We ran r2SCAN on calcium lead fluoride (CaPbF₆) (space group Fm3̄m) and found that its formation energy from the elements is -2.90 eV atom⁻¹.

We ran r²SCAN+rVV10 on α-Hg2MoO4 (space group C2/c) and found that its formation energy from the elements is -1.40 eV atom⁻¹.

We ran r2SCAN on Hg2Zn2OF6 (space group Fd-3m) and found that its formation energy from the elements is -1.97 eV atom⁻¹.

When cesium zinc sulfide (Cs₂Zn₃S₄) (space group Ibam) is calculated with r²SCAN+rVV10, the formation energy from the elements is -1.19 eV atom⁻¹.